First-principles data

| Crystal | Space group | System | experiment | Method | Remark | Result |
|---|---|---|---|---|---|---|
| Ta₂S₅ | Pmmn | - | - | GGA-PBE | - | theoretical density 3.929 g/cm3; ⟨dNN⟩ 2.271 Å; lattice parameter a 4.606 Å; unit-cell parameter b 14.53 Å; cell parameter along the c axis 6.598 Å; minimum distance from Ta to any other atom 2.147 Å |
| Cu₄YLi | F4̄3m | uniaxial [110] strain of -1.5% | - | GGA-PBEsol | - | theoretical density 6.633 g/cm3; ⟨dNN⟩ 2.600 Å; smallest first-neighbour distance of copper 2.431 Å; distance from Cu to its farthest first-shell neighbor 2.543 Å; avg. transverse strain εT 0.557 % |
| TiSnBa₂O₆ | P4/mmm | - | - | GGA-PBEsol | - | theoretical density 6.689 g/cm3; ⟨dNN⟩ 2.163 Å; lattice parameter a 4.062 Å; cell parameter along the c axis 8.084 Å; average distance from the Sn site to its 6 nearest neighbors 2.054 Å |
| B1 GaAs | - | - | GaAs (F-43m): density 5.32 g/cm³ (semi-insulating) | GGA-PBEsol | doubtful | theoretical density 6.431 g/cm3 |
| Al₂Li₃As₂ | C2/m | - | - | GGA-PBEsol | - | theoretical density 2.647 g/cm3; ⟨dNN⟩ 2.520 Å; lattice parameter a 15.32 Å; unit-cell parameter b 3.785 Å; cell parameter along the c axis 4.972 Å; lattice angle β of the conventional cell 102.2 degrees |
| ordered HfSi₀.₈₇₅Ge₀.₁₂₅ | C2/m | - | - | GGA-PBEsol | - | theoretical density 10.25 g/cm3; ⟨dNN⟩ 2.691 Å; unit-cell parameter b 7.719 Å; cell parameter along the c axis 8.560 Å; lattice angle β of the conventional cell 117.8 degrees; average distance from the Hf site to its 12 nearest neighbors 2.928 Å |
| Nb₂O₅ | Pmmn | - | Nb2O5 (monoclinic): density 4.6 g/cm³ | GGA-PBE | - | theoretical density 4.420 g/cm3; ⟨dNN⟩ 1.848 Å; lattice parameter a 3.832 Å; unit-cell parameter b 12.94 Å; cell parameter along the c axis 4.028 Å; minimum distance from Nb to any other atom 1.759 Å |
| ZnTi₃ | Pm3̄m | - | - | GGA-PBEsol | - | theoretical density 5.587 g/cm3; ⟨dNN⟩ 2.800 Å; lattice parameter a 3.960 Å; average distance from the Zn site to its 12 nearest neighbors 2.800 Å |
| Al4Ga3P5As2 | R3m | - | - | GGA-PBEsol | - | theoretical density 3.509 g/cm3; ⟨dNN⟩ 2.379 Å; lattice parameter a 3.904 Å; cell parameter along the c axis 66.89 Å; average distance from the Al site to its 4 nearest neighbors 2.379 Å |
| Sc₂RuLi | Fm3̄m | - | - | GGA-PBEsol | - | theoretical density 4.885 g/cm3; ⟨dNN⟩ 2.796 Å; lattice parameter a 6.456 Å; average distance from the Ru site to its 8 nearest neighbors 2.796 Å |
| InScS₃ | Cm | - | - | GGA-PBE | - | theoretical density 3.778 g/cm3; ⟨dNN⟩ 2.537 Å; lattice parameter a 13.68 Å; unit-cell parameter b 3.804 Å; cell parameter along the c axis 9.017 Å; lattice angle β of the conventional cell 106.4 degrees |
| Mg2Hg3S4Se | R3m | - | - | GGA-PBE | - | theoretical density 5.452 g/cm3; ⟨dNN⟩ 2.534 Å; lattice parameter a 4.211 Å; cell parameter along the c axis 51.02 Å; average distance from the Hg site to its 4 nearest neighbors 2.599 Å |
| wurtzite CuI | - | - | a = 4.31 Å (β (wurtzite), high-temperature phase, stable 402-440 C, high-temperature X-ray diffraction); CuI (marshite, cubic, F-43m): density 5.68 g/cm³ (specific gravity) | GGA-PBE | - | theoretical density 5.623 g/cm3; ⟨dNN⟩ 2.632 Å; lattice parameter a 4.290 Å; cell parameter along the c axis 7.058 Å; average distance from the I site to its 4 nearest neighbors 2.634 Å |
| SnAg | Pm3̄m | - | - | r²SCAN | - | theoretical density 8.519 g/cm3; ⟨dNN⟩ 3.061 Å; lattice parameter a 3.535 Å; minimum distance from Sn to any other atom 3.061 Å |
| BiTlLi₂Cl₆ | Fm3̄m | - | - | GGA-PBEsol | - | theoretical density 3.032 g/cm3; ⟨dNN⟩ 2.958 Å; lattice parameter a 11.19 Å; average distance from the Li site to its 12 nearest neighbors 3.959 Å |
| SnO | Pmn21 | - | SnO (tetragonal, P4/nmm): density 6.446 g/cm³ (273 K) | PBE+D3(BJ) | - | theoretical density 6.033 g/cm3; ⟨dNN⟩ 2.153 Å |